monoclinic ScGaAl2N4 [Pm, #6], biaxially strained by +4.5% in the (010) plane by PBEsol → CBM effective mass 0.29 m_0
tetragonal Cd4Mg3ZnTe8 [I-4m2, #119], at 0.5 GPa by PBE → CBM effective mass 0.10 m_0
trigonal Al2BN3 [P3m1, #156], at 6 GPa by vdW-DF-cx (remark: doubtful) → CBM effective mass 0.56 m_0
InScZnO4 [R3m] by LAK → CBM effective mass 0.29 m_0
orthorhombic SiSe2 [Ibam] by r2SCAN+rVV10 → CBM effective mass 0.65 m_0
tetragonal BaPbTi2O6 [P4mm, #99] by r2SCAN (remark: doubtful) → CBM effective mass 0.73 m_0
cubic Ba2ZrTiO6 [Fm-3m, #225], at 7.5 GPa by r2SCAN → CBM effective mass 0.63 m_0
trigonal Sc2Al3BN6 [P3m1, #156] by PBEsol → CBM effective mass 0.68 m_0
AlB3N4 [P3m1] by PBEsol → CBM effective mass 0.70 m_0
monoclinic LuInGaAlO6 [Cm, #8], uniaxial strain ∥ [010]: -1.2% by PBEsol → CBM effective mass 0.28 m_0
rhombohedral InGa2Al2P5 [R3m, #160], biaxially strained by +1.5% in the (11-20) plane by PBE → CBM effective mass 0.11 m_0
trigonal La2YLuO6 [P3m1, #156] by PBEsol → CBM effective mass 1.53 m_0
CuPt-ordered InGaP2 [R3m] by GLLB-SC → CBM effective mass 0.12 m_0 [measured: InGaP2 (partially ordered, R3m): electron mass = 0.08 m_e (film, from linear shift of interface free-electron to acceptor line in GaAs/InGaP2 heterostructure, magneto-photoluminescence)]
monoclinic Cd2SO4 [P2/c, #13] by mBJ → CBM effective mass 0.46 m_0
rhombohedral Pb5S2Se3 [R-3m, #166], +1.5% [11-20] uniaxial strain, lateral dimensions fixed by PBE (remark: doubtful) → CBM effective mass 0.15 m_0
MgCd2ZnS4 [P3m1] by PBEsol → CBM effective mass 0.17 m_0